Hf3SiN (space group #63) was studied in GGA-PBEsol, where its bulk modulus B0 equals 187 GPa. CdHgSSe (space group P3m1) was studied in Stillinger-Weber (force field), where its bulk modulus B0 equals 57 GPa. Within PET-MAD-S 1.6 (machine-learned potential), Sc3Pd2Al3Si (space group P-62m) is found to have a bulk modulus B0 of 98 GPa. CdGa2GeO6 (space group C2/c) was studied in GGA-PBEsol, where its bulk modulus B0 equals 100 GPa. In5As2Sb3 (space group R-3m) was studied in MACE-MPA-0 (machine-learned potential), where its bulk modulus B0 equals 50 GPa. WTa2Nb4 (space group C2/m) was studied in PET-MAD-S 1.6 (machine-learned potential), where its bulk modulus B0 equals 127 GPa. Within GGA-PBEsol, Pd6CuAl2 (space group Fmmm) is found to have a bulk modulus B0 of 184 GPa. Within r²SCAN+D3(BJ), InSiS3 (space group #162) is found to have a bulk modulus B0 of 37 GPa. BaSrAg6In (space group P3m1) was studied in PET-MAD-S 1.6 (machine-learned potential), where its bulk modulus B0 equals 50 GPa. Within PET-MAD-S 1.6 (machine-learned potential), W4MoNbCN5 (space group #6) is found to have a bulk modulus B0 of 303 GPa. Within MACE-MPA-0 (machine-learned potential), Ga3PtSr (space group #63) is found to have a bulk modulus B0 of 51 GPa. Within PET-OMAD-S (machine-learned potential), GaAg2Y3 (space group #12) is found to have a bulk modulus B0 of 69 GPa.